Computed values

Sn3TiS2Se6 in Cm, freestanding sheet, 1-layer
functional: LDA
work function φ: 6.12 eV

MoCo3Si5 in P3m1, (11-20) surface, 3.8 Å film
functional: r²SCAN
work function φ: 4.69 eV

dinickel silicide (Ni2Si) in P4/nmm, (100) slab, 11.9 Å slab
functional: HSE03
work function φ: 4.71 eV
experiment: Ni2Si (Pnma): work function 4.79 eV (polycrystal)

Hf2CSb in P63/mmc, (11-20) surface, 5.1 Å film
functional: r2SCAN+SOC
work function φ: 3.98 eV